Simulation summary

Formula, Symmetry, Case, Theory, Remark, Total spin moment m_s of the cell [μ_B], Maximum spin magnetic moment on a single atom [μ_B]
ordered InP0.6As0.4, Cm, "neutral v_P center (site 2 of 2), 30 atoms per supercell", r²SCAN, "doubtful: the moment doesn't fit the electron count, so bands are partly filled on this k-mesh", 0.681, 0.126